{"formula": "La8RuIrPt2", "sg": "P2/m", "case": "neutral Pt vacancy, 24-atom cell", "xc": "DFT (r2SCAN)", "average DOS within approximately ±0.4 eV of the Fermi level [states/eV per atom]": 1.089}
{"formula": "TiPdAu6", "sg": "C2/m", "case": "substitutional Cd impurity at the Pd site, 1 of 4 replaced", "xc": "HISS", "average DOS within approximately ±0.4 eV of the Fermi level [states/eV per atom]": 0.362}
{"formula": "Co6HfZr2Si6", "sg": "I4/mmm", "case": "Bi substituting for Si (site 1 of 3), 8.33% Bi", "xc": "DFT-PBEsol", "average DOS within approximately ±0.4 eV of the Fermi level [states/eV per atom]": 0.615}
{"formula": "Ca2PdZn7", "sg": "P-4m2", "case": "neutral Pd-on-Zn antisite defect (site 1 of 5), 30-atom host supercell", "xc": "DFT (r2SCAN)", "remark": "doubtful", "average DOS within approximately ±0.4 eV of the Fermi level [states/eV per atom]": 0.386}
{"formula": "DyAgCu4", "sg": "I-4m2", "xc": "DFT (r2SCAN)", "average DOS within approximately ±0.4 eV of the Fermi level [states/eV per atom]": 0.942, "spin polarization P close to the Fermi level [%]": -49.71, "highest spin moment of any atom [μB]": 4.770}
{"formula": "ScPd2Ni", "sg": "P4/mmm", "case": "neutral Pd vacancy, 32-atom host supercell", "xc": "DFT (r2SCAN)", "average DOS within approximately ±0.4 eV of the Fermi level [states/eV per atom]": 0.660, "spin polarization P close to the Fermi level [%]": -41.84, "total magnetization of the cell [μB]": 2.614, "highest spin moment of any atom [μB]": 0.448}
{"formula": "Y2TiPd9", "sg": "P4/mmm", "xc": "r²SCAN+D3(BJ)-ATM", "average DOS within approximately ±0.4 eV of the Fermi level [states/eV per atom]": 0.429}
{"formula": "TiNi6Ge", "sg": "P4/mmm", "case": "substitutional Cu impurity at the Ni site (next to 8 Ni and 4 Ti), 1 of 24 replaced", "xc": "HISS", "average DOS within approximately ±0.4 eV of the Fermi level [states/eV per atom]": 0.210}
{"formula": "Hf2TiMo3N6", "sg": "P1", "case": "neutral Hf vacancy (site 2 of 2), 36-atom host supercell", "xc": "optPBE-vdW", "average DOS within approximately ±0.4 eV of the Fermi level [states/eV per atom]": 0.381}
{"formula": "Sc2Zr3Zn2", "sg": "R3m", "xc": "optB88-vdW", "remark": "doubtful: the average over energy may be far from the value at the Fermi level itself, and can even change the other way", "average DOS within approximately ±0.4 eV of the Fermi level [states/eV per atom]": 0.794}
{"formula": "ordered Ge2.5Si1.5C3", "sg": "Cm", "case": "substitutional P impurity at the Ge site (site 5 of 5), 1 of 20 replaced", "xc": "DFT (r2SCAN)", "average DOS within approximately ±0.4 eV of the Fermi level [states/eV per atom]": 0.148}
{"formula": "TaRuSi", "sg": "Pnma", "xc": "DFT-PBEsol", "average DOS within approximately ±0.4 eV of the Fermi level [states/eV per atom]": 0.603, "Voigt–Reuss–Hill shear modulus [GPa]": 114.0, "modulus of elasticity (Hill average) [GPa]": 298.5, "Poisson's ratio (Voigt–Reuss–Hill average)": 0.309, "longitudinal wave speed cL in a polycrystal [km s⁻¹]": 5.888, "aggregate shear-wave velocity VS [km s⁻¹]": 3.098}
{"formula": "Ba2RuIrGa6", "sg": "Fm-3m", "case": "substitutional Sn impurity at the Ga site, 1 of 24 replaced", "xc": "hybrid DFT (HSE06)", "remark": "doubtful: this method may have relaxed the cell to another structure than the given one", "average DOS within approximately ±0.4 eV of the Fermi level [states/eV per atom]": 0.227}
{"formula": "half-Heusler MgPdSb", "sg": "F-43m", "case": "substitutional Sn impurity at the Sb site, with 5% tin", "xc": "DFT-PBEsol", "average DOS within approximately ±0.4 eV of the Fermi level [states/eV per atom]": 0.390}
{"formula": "ordered Mg2In2.5Ga0.5", "sg": "P-1", "case": "neutral In-on-Mg antisite defect (next to 1 Ga, 8 In and 3 Mg), 30-atom host supercell", "xc": "DFT-PBEsol", "average DOS within approximately ±0.4 eV of the Fermi level [states/eV per atom]": 0.394}
{"formula": "Sr3LaTaAl3O12", "sg": "Amm2", "case": "neutral Al vacancy (site 2 of 2), 40-atom cell", "xc": "DFT (r2SCAN)", "average DOS within approximately ±0.4 eV of the Fermi level [states/eV per atom]": 0.655}